Simulation summary

Si(100)-(2×1), with one H on each dimer atom, after replacing 1.7 H per nm² by I (1.18 nm² cell) was studied in r²SCAN+rVV10, where its mean Bader charge (added I bonded to 1 Si) equals -0.56 e and its mean I-Si bond length (added I bonded to 1 Si) equals 2.478 Å.